Calculated properties

AM05 gives a neutral Ga-on-In antisite (site 2 of 2) in In2GaAlP4 in R3m (32-atom cell, from the pure elements) (remark: doubtful: it includes the strain energy of another functional's geometry) a formation energy of -0.45 eV. MACE-MPA-0 (machine-learned potential) predicts that a neutral O vacancy (site 1 of 4) in Y2TaNbO8 in C2 (24-atom cell, from the pure elements) has a formation energy of 6.10 eV. PBEsol predicts that a neutral aluminum antisite on the gallium site in tetragonal Al2GaAs3 in I-4m2, No. 119 (30-atom supercell, referenced to the pure elements) has a formation energy of -0.25 eV. PET-OMat-S (machine-learned potential) gives a neutral arsenic antisite on the phosphorus site in rhombohedral TiCdPAs in R3m, No. 160 ((0001) biaxial strain ε = +1% (indexed on the ordered crystal's axes), 32 atoms per cell, elemental reference states) a formation energy of 0.18 eV. rev-vdW-DF2 predicts that a neutral germanium vacancy (site 3 of 5) in monoclinic ordered Sn0.1Si0.4Ge0.5 in Cm, No. 8 (30-atom supercell, referenced to the pure elements) (remark: doubtful: it includes the strain energy of another functional's geometry) has a formation energy of 0.71 eV. PBEsol gives a neutral hydrogen interstitial defect in hexagonal AlScCO in P63mc, No. 186 (32-atom supercell, referenced to the pure elements) a formation energy of 0.87 eV. PBEsol predicts that a neutral hydrogen interstitial defect in rutile ruthenium oxide (24-atom host supercell, Ru-rich regime) has a formation energy of -0.22 eV. PBE predicts that a neutral nitrogen vacancy (site 4 of 4) in monoclinic ordered Ge1.5Si1.5N4 in C2, No. 5 (28-atom supercell, referenced to the pure elements) (remark: doubtful: it includes the strain energy of another functional's geometry) has a formation energy of 3.97 eV. PBE gives a neutral Se vacancy (site 1 of 3) in WMoSSe3 in P3m1 (24-atom cell, from the pure elements) (remark: doubtful: it includes the strain energy of another functional's geometry) a formation energy of 2.57 eV. LDA gives a neutral arsenic antisite on the antimony site in tetragonal Al4PAs2Sb in P-42m, No. 111 (64-atom supercell, referenced to the pure elements) a formation energy of -0.86 eV. LDA gives a neutral nitrogen vacancy (site 2 of 2) in monoclinic TiZrN2O in Cc, No. 9 (30-atom supercell, referenced to the pure elements) (remark: doubtful: it includes the strain energy of another functional's geometry) a formation energy of 3.47 eV. RPBE predicts that a neutral Ge vacancy (site 2 of 2) in SiGe in P63mc (32-atom cell, Si-rich) (remark: doubtful: it includes the strain energy of another functional's geometry) has a formation energy of 1.96 eV. PET-OMat-S (machine-learned potential) gives a neutral tantalum vacancy in trigonal Ti3TaN4 in P-3m1, No. 164 (32-atom supercell, referenced to the pure elements) a formation energy of 2.16 eV. PBEsol gives a neutral gold vacancy in NiAs-type SnAu (32-atom host supercell, Au-rich regime) a formation energy of 0.63 eV. SevenNet-0 (machine-learned potential) gives a neutral hydrogen interstitial defect in M'-yttrium orthotantalate in P2/c, No. 13 (24-atom supercell, referenced to the pure elements) a formation energy of 1.47 eV. SevenNet-0 (machine-learned potential) predicts that a neutral lithium vacancy (site 1 of 2) in rhombohedral NbTaLi2O6 in R3, No. 146 (40-atom supercell, referenced to the pure elements) has a formation energy of 4.32 eV. r2SCAN+D4 gives a neutral indium vacancy (next to 2 As and 2 P) in orthorhombic In4P2AsSb in Amm2, No. 38 (32-atom supercell, referenced to the pure elements) (remark: doubtful: it includes the strain energy of another functional's geometry) a formation energy of 4.12 eV. PBE+D3(BJ) gives a neutral S-on-W antisite in TaWS4 in P-3m1 (36-atom cell, from the pure elements) a formation energy of 5.83 eV. PBEsol predicts that a neutral hydrogen interstitial defect in tetragonal ZrHfGe2O8 in I-4, No. 82 (24-atom supercell, referenced to the pure elements) has a formation energy of 2.43 eV. r2SCAN+D3(BJ)-ATM predicts that a neutral hydrogen interstitial defect in trigonal Mo7TiN8 in P3m1, No. 156 (32-atom supercell, referenced to the pure elements) (remark: doubtful: it includes the strain energy of another functional's geometry) has a formation energy of 1.85 eV. r2SCAN predicts that a neutral native oxygen interstitial in monoclinic Zn3Cd2MgO6 in Cm, No. 8 (36-atom supercell, referenced to the pure elements) has a formation energy of 0.77 eV. PET-OMAD-S (machine-learned potential) gives a neutral tin vacancy (site 1 of 4) in trigonal ordered Sn0.5Ge0.5 in P3m1, No. 156 (32-atom host supercell, Ge-rich regime) a formation energy of 2.44 eV. LDA gives a neutral bismuth antisite on the indium site (14-fold site) in hexagonal BiIn2 in P63/mmc, No. 194 (36-atom host supercell, In-rich regime) a formation energy of 0.06 eV. SevenNet-l3i5 (machine-learned potential) predicts that a neutral oxygen vacancy (site 2 of 5) in rhombohedral ordered Mg0.2Zn0.8O in R3m, No. 160 (30-atom supercell, referenced to the pure elements) has a formation energy of 4.02 eV. PBEsol gives a neutral H interstitial in α-cristobalite SiO2 in P41212 (24-atom cell, Si-rich) (remark: doubtful: it includes the strain energy of another functional's geometry) a formation energy of 2.38 eV. PBEsol gives a neutral zirconium antisite on the titanium site (site 1 of 2) in monoclinic Ti2ZrHfO8 in Pm, No. 6 (24-atom supercell, referenced to the pure elements) a formation energy of -0.76 eV. SevenNet-l3i5 (machine-learned potential) predicts that a neutral sulfur vacancy (next to 4 Zn) in trigonal Zn2MgS3 in P3m1, No. 156 (24-atom supercell, referenced to the pure elements) has a formation energy of 3.95 eV. optB88-vdW predicts that a neutral copper interstitial defect in trigonal ordered GaTe0.5Se0.5 in P3m1, No. 156 (48-atom supercell, referenced to the pure elements) (remark: doubtful: it includes the strain energy of another functional's geometry) has a formation energy of 1.85 eV. PBE gives a neutral oxygen vacancy (site 1 of 2) in rhombohedral ordered In1.5Al0.5O3 in R3, No. 146 (40-atom supercell, referenced to the pure elements) a formation energy of 3.51 eV. revTPSS gives a neutral tungsten vacancy (next to 6 S) in rhombohedral ordered WS1.5Se0.5 in R3m, No. 160 (24-atom supercell, referenced to the pure elements) (remark: doubtful: it includes the strain energy of another functional's geometry) a formation energy of 6.37 eV. MACE-MPA-0 (machine-learned potential) predicts that a neutral oxygen interstitial defect in monoclinic ordered TiGe0.25Si1.75 in C2, No. 5 (24-atom supercell, referenced to the pure elements) has a formation energy of -1.29 eV. PBE predicts that a neutral germanium vacancy (next to 4 Si) in trigonal GeSi2 in P3m1, No. 156 (36-atom host supercell, Ge-rich regime) (remark: doubtful: it includes the strain energy of another functional's geometry) has a formation energy of 1.20 eV.